Calculated properties

LaAlLu2O6 [Amm2] by DFT (PBE) => electron band mass 0.52 m₀
orthorhombic GaPO4 [C2221, No. 20], -0.8% uniaxial strain along [010] by DFT (LDA) => electron band mass 0.55 m₀
monoclinic W4SeS7 [Cm, No. 8], -2% biaxial strain in the (100) plane by r²SCAN+D3(BJ) (remark: doubtful) => electron band mass 0.48 m₀
monoclinic In2Ga3Al3N8 [Pm, No. 6], -2% biaxial strain in the (001) plane by mBJ => electron band mass 0.30 m₀
calcite CaCO3 [R-3c, No. 167] by DFT (r2SCAN) => electron band mass 1.85 m₀
orthorhombic Sc2InAlN4 [Pmmm, No. 47], at 5 GPa by DFT (PBE) => electron band mass 0.27 m₀
PtZrTiS6, 2D form, +0.75% biaxial strain in its plane by DFT (r2SCAN) => electron band mass 1.10 m₀
Mg3ZnO4 [P3m1], +3% biaxial strain in the (11-20) plane by PBE+D4 => electron band mass 0.30 m₀
rhombohedral AlInO3 [R32, No. 155] by DFT (PBEsol) => electron band mass 0.26 m₀
alpha-SnCN2H5I3 [Amm2, No. 38], +1.5% uniaxial strain along [010] by mBJ => electron band mass 0.26 m₀
tetragonal NaLaTi2O6 [I-42m, No. 121], +4.5% shear strain between [110] and [001] by DFT (PBEsol) => electron band mass 0.77 m₀
monoclinic InGa2AlO6 [Cm, No. 8] by DFT (PBE) => electron band mass 0.25 m₀